First-principles data

| formula | symmetry | experiment | functional | remark | energy of formation [eV per atom] |
|---|---|---|---|---|---|
| BaWO$_{4}$ | #141 | BaWO4 (I41/a): formation enthalpy = -1703 kJ/mol (298 K) | HSE06 hybrid DFT | - | -2.67 |
| Nb4S7Se | Cm | - | rVV10 | - | -1.12 |
| Cu$_{2}$ZnSiO$_{4}$ | #82 | - | DFT (PBEsol) | - | -1.45 |
| Heusler LiRhGa$_{2}$ | - | - | SG4 | - | -0.57 |
| Mg$_{5}$GaSn | #123 | - | OFR2 | - | -0.13 |
| ordered BaTe$_{0.75}$Se$_{0.25}$ | #221 | - | r²SCAN+D3(BJ) | - | -2.17 |
| MgSc$_{2}$In | #225 | - | HSE06 hybrid DFT | doubtful: it includes the strain energy of another functional's geometry | -0.35 |
| Cu$_{3}$ZnO$_{4}$ | #215 | - | r2SCAN meta-GGA | - | -0.76 |
| Sc$_{3}$InO | #221 | - | HSE06 hybrid DFT | doubtful: it includes the strain energy of another functional's geometry | -1.53 |
| YTiAl$_{4}$ | #216 | - | HSE06 hybrid DFT | - | -0.43 |
| LaTaO4 | Cmc21 | - | r2SCAN meta-GGA | - | -3.52 |
| RuPtAgAl | F-43m | - | r2SCAN meta-GGA | - | -0.17 |
| Rb2MgHgF6 | Fm-3m | - | DFT (PBEsol) | - | -2.63 |
| K$_{2}$Li$_{2}$SnSe$_{4}$ | #12 | - | HSE06 hybrid DFT | - | -1.06 |
| Cd2Sc2O5 | R3m | - | r2SCAN meta-GGA | - | -2.57 |
| Mo$_{4}$Rh$_{3}$Pt | #35 | - | r2SCAN meta-GGA | - | -0.25 |